First-principles data

## WMo3Te8 [P-6m2], neutral tungsten-on-tellurium antisite defect (W_Te) (site 3 of 4), 36-atom host supercell, chemical potentials taken from the elemental phases
DFT (PBE) results
remark: doubtful: it includes the strain energy of another functional's geometry
formation energy E_f: 4.50 eV

## Hf3ZrO8 [I-42m], neutral hafnium vacancy (V_Hf) (site 1 of 2), 24-atom host supercell, chemical potentials taken from the elemental phases
LAK results
remark: doubtful: it includes the strain energy of another functional's geometry
formation energy E_f: 15.29 eV

## Mg3As2 [P42/nmc], neutral arsenic vacancy (V_As) (site 2 of 3), in the magnesium-rich limit, using a cell of 40 atoms
DFT (PBEsol) results
formation energy E_f: 1.59 eV

## InGaAlAs3 [P3m1], neutral gallium-on-aluminum antisite defect (Ga_Al), 24-atom host supercell, chemical potentials taken from the elemental phases
r2SCAN meta-GGA results
remark: doubtful: it includes the strain energy of another functional's geometry
formation energy E_f: 0.37 eV